Within ωB97M-V//ωB97X-D3(BJ), gaseous MeCp (name: methylcyclopentadienyl radical) (remark: a ground state's spin is unsure) is found to have an adiabatic ionization energy of 8.00 eV.